Compound & Symmetry & Case & Theory & Result \\
\hline
β-Nb2N & P-31m & (21-31) surface & r2SCAN & specific surface energy 2.68 J m⁻² \\
In$_9$Rh$_4$La$_{11}$ & Cmmm & - & r2SCAN+rVV10 & mass per unit volume 7.53 g/cm³; decomposition energy ΔE$_d$ (compound minus competing phases) -29 meV per atom; atomization energy per atom 4.65 eV atom⁻¹; DOS at E$_F$ 0.70 per eV per atom \\
SnPdHo & Pnma & - & r2SCAN & mass per unit volume 9.96 g/cm³; decomposition energy ΔE$_d$ (compound minus competing phases) 11 meV per atom; DOS at E$_F$ 0.41 per eV per atom \\
Ag$_4$Cu$_3$ (001) & I4/mmm & - & the study of adsorption in HSE06+D4 (starting from r2SCAN's structures) & HSE06-D4 adsorption energy of OH 0.40 eV; O adsorption energy (HSE06+D4) 2.08 eV; HSE06+D4 adsorption energy difference ΔE_O* − ΔE_OH* 1.67 eV \\
Sn$_2$Sc$_6$O & P$\bar{3}$m1 & - & r2SCAN+rVV10 & V/N 19.7 Å^3/atom \\
BiPd (10$\bar{1}$0) & P6$_3$/mmc & - & r2SCAN & work function φ 4.23 eV \\
HgCuPbAgTe$_4$ & I$\bar{4}$ & - & r2SCAN+rVV10 & shear modulus 13 GPa; elastic modulus 36 GPa \\
sodium tetratitanate & C2/m & - & r2SCAN & clamped-ion dielectric permittivity ε(∞) 4.19; frequency of the lowest Γ-point optical mode -21 1/cm; max. Gamma-point phonon frequency (incl. LO/TO splitting) 976 1/cm \\